{"formula": "Ta4N3", "sg": "Fmmm", "xc": "DFT-PBEsol", "density of states within about 0.4 eV of the Fermi energy [states/eV per atom]": 0.334}
{"formula": "tetragonal Ti4Nb4Rh", "sg": "I4/mmm, #139", "case": "neutral Nb-on-Ti antisite, 27-atom cell, from the pure elements", "xc": "DFT-PBEsol", "E_f [eV]": 0.1}
{"formula": "CdZn4SeTe4", "sg": "Cm", "case": "Hg substituting for Cd, 1 in 5", "xc": "DFT (r2SCAN)", "length of lattice vector a [Å]": 7.503, "length of lattice vector b [Å]": 21.55, "lattice parameter c [Å]": 4.326, "mean distance between the dopant and its 4 nearest neighbours [Å]": 2.759, "relative change in volume per atom [%]": 0.050}
{"formula": "orthorhombic RuCoCu2Al5", "sg": "Imm2, #44", "xc": "PET-OMat-S (machine-learned potential)", "isotropic shear modulus μ (Hill approximation) [GPa]": 13.99, "VRH-averaged elastic modulus E [GPa]": 40.06, "isotropic Poisson ratio (VRH)": 0.431, "longitudinal sound velocity vl (polycrystalline) [km/s]": 4.873, "transverse acoustic velocity vT in polycrystalline form [km/s]": 1.693, "elastic-constant Debye temperature TD [K]": 227.6}
{"formula": "orthorhombic Mn3FePt2Ni6", "sg": "Pmm2, #25", "xc": "PBEsol+DMFT", "largest long-lived d-shell local moment in the paramagnetic state [μ_B]": 3.561, "max. d-shell μ_inst [μ_B]": 3.722}
{"formula": "orthorhombic Ru3Al2B2", "sg": "Cmmm, #65", "case": "substitutional Ga on the Al site, 1 in 10", "xc": "MS-B86bl", "density of states within about 0.4 eV of the Fermi energy [states/eV per atom]": 0.395}
{"formula": "hexagonal Na3Ba3PBi2", "sg": "P-62m, #189", "case": "(10-10) surface plane, 21.7 Å film", "xc": "DFT-PBEsol", "calculated direct gap Eg,dir [eV]": 0.264}
{"formula": "orthorhombic SrAl", "sg": "Cmcm, #63", "case": "neutral Al-on-Sr antisite, 32-atom cell", "xc": "DFT-PBEsol", "density of states within about 0.4 eV of the Fermi energy [states/eV per atom]": 0.692}
{"formula": "hexagonal Hf2Mn3Ge", "sg": "P63/mmc, #194", "case": "(10-10) surface plane, 8.5 Å film", "xc": "DFT-PBEsol", "net magnetization [μB per atom]": 0.5}
{"formula": "trigonal Ag3In4Sn", "sg": "P3m1, #156", "case": "neutral In-on-Sn antisite, 32-atom cell, from the pure elements", "xc": "DFT (r2SCAN)", "E_f [eV]": -0.3}
{"formula": "tetragonal Mn2Fe3Pd3Ni2", "sg": "P4mm, #99", "case": "(110) surface plane, 5.7 Å film", "xc": "HSEsol", "remark": "not the ground state; doubtful", "electron spin polarization in an energy window around EF [%]": 1.77}
{"formula": "orthorhombic ordered Cd0.5Zn0.5S0.75Se0.25", "sg": "Amm2, #38", "case": "neutral Se-site vacancy, 32-atom cell", "xc": "HISS", "calculated widest DOS gap near the Fermi level EF [eV]": 2.365, "calculated occupied-unoccupied gap [eV]": 2.365}
{"formula": "PdRuF6", "sg": "R-3", "case": "(10-10) surface, 7.2 Å film", "xc": "hybrid DFT (HSE06)", "ionization potential (IP) [eV]": 7.2}
{"formula": "ZrTiAs", "sg": "I4/mmm", "case": "(100) surface, 5.6 Å film", "xc": "DFT (r2SCAN)", "density of states within about 0.2 eV of the Fermi energy [states/eV per atom]": 1.323}
{"formula": "monoclinic Sr2CaIn2As4", "sg": "C2/m, #12", "case": "(010) surface plane, 8.5 Å film", "xc": "HISS", "calculated direct gap Eg,dir [eV]": 0.359}
{"formula": "Heusler MnCo2Si", "sg": "Fm-3m, #225", "case": "substitutional Na on the Si site, 1 in 8", "xc": "hybrid DFT (HSE06)", "energy of substitution [eV]": 6.3}
{"formula": "orthorhombic TbSeO3Cl", "sg": "Pnma, #62", "case": "(010) surface plane, 7.0 Å film", "xc": "DFT (r2SCAN)", "surface energy σ [J m⁻²]": 0.4}
{"formula": "CaHf4S8", "sg": "R-3m", "case": "Zr substituting for Hf (site 1 of 2), 1 in 8", "xc": "OFR2", "remark": "doubtful: it includes the strain energy of another functional's geometry", "energy of substitution [eV]": -0.1}
{"formula": "wolframite-type ScNbO4", "sg": "P2/c, #13", "case": "(010) surface plane, 11.3 Å film", "xc": "DFT (LDA)", "ionization potential (IP) [eV]": 7.2}
{"formula": "Sr8Ca", "sg": "I4/mmm", "case": "(101) surface, 10.6 Å film", "xc": "DFT (r2SCAN)", "surface energy σ [J m⁻²]": 0.4}
{"formula": "orthorhombic ordered Mg0.25Cd0.75O", "sg": "Pmmm, #47", "xc": "SevenNet-0 (machine-learned potential)", "bulk modulus [GPa]": 139}
{"formula": "Ti4VGe3", "sg": "I4/mcm", "case": "(101) surface, 8.8 Å film", "xc": "DFT-PBEsol", "surface energy σ [J m⁻²]": 2.1}
{"formula": "TaPt2Pd", "sg": "Pmmn", "case": "(001) surface, 14.5 Å film", "xc": "OFR2", "density of states within about 0.2 eV of the Fermi energy [states/eV per atom]": 0.469}
{"formula": "rhombohedral YScSe2", "sg": "R3m, #160", "case": "(11-20) surface plane, 5.7 Å film", "xc": "DFT (r2SCAN)", "surface energy σ [J m⁻²]": 1.0}
{"formula": "Cd2SeTe", "sg": "I-42d", "case": "(110) surface, 8.9 Å film", "xc": "PET-MAD-S 1.6 (machine-learned potential)", "surface energy σ [J m⁻²]": 0.3}
{"formula": "tetragonal La2YSn", "sg": "P4/mmm, #123", "xc": "optB88-vdW", "density of states within about 0.4 eV of the Fermi energy [states/eV per atom]": 1.177}
{"formula": "tetragonal LaRhGa5", "sg": "P4/mmm, #123", "case": "neutral interstitial La, 28-atom cell", "xc": "hybrid DFT (HSE06)", "density of states within about 0.4 eV of the Fermi energy [states/eV per atom]": 0.331}
{"formula": "tetragonal SrLaSi4", "sg": "I-4m2, #119", "case": "substitutional Ta on the Sr site, 1 in 9", "xc": "DFT-PBEsol", "energy of substitution [eV]": 3.1}
{"formula": "NbS2", "case": "substitutional As on the S site in a sheet, 1 in 24", "xc": "GFN1-xTB (tight binding)", "density of states within about 0.4 eV of the Fermi energy [states/eV per atom]": 0.749}
{"formula": "monoclinic AgRh3Ni4Pt", "sg": "Cm, #8", "xc": "DFT-PBEsol", "volume per atom [Å^3/atom]": 13}
{"formula": "CuAg3Zn2Sn2S8", "sg": "P1", "xc": "DFT (r2SCAN)", "volumetric mass density [g/cm^3]": 4.718, "mean nearest-neighbour (NN) spacing [Å]": 2.362, "length of lattice vector a [Å]": 6.570, "length of lattice vector b [Å]": 6.983, "lattice parameter c [Å]": 7.763, "average nearest-neighbor distance around Cu (CN = 4) [Å]": 2.319}
{"formula": "tetragonal LaCoIrGe2", "sg": "I-4m2, #119", "case": "(100) surface plane, 8.2 Å film", "xc": "r2SCAN+rVV10", "surface energy σ [J m⁻²]": 1.7}